First-principles data

## WBr₅ + CH₃OH → W(CH₃O)Br₄ + HBr (gas-phase protonolysis)
ωB97X-D3(BJ) results
W-O bond length in the first product (bond formed by the reaction): 1.78 Å
W–O Mayer bond order in the first product (new bond): 1.31
net atomic charge of W in the first product by Hirshfeld partitioning: 0.49 e
length of the newly formed H–Br bond in the second product: 1.42 Å
Mayer bond order of the second product's new hydrogen–bromine bond: 0.99

## Mo (#229), W_Mo-O_i pair, supercell, N_sites = 108
r2SCAN meta-GGA results
distance between the tungsten and oxygen atoms in the most energetically favorable arrangement found: 4.85 Å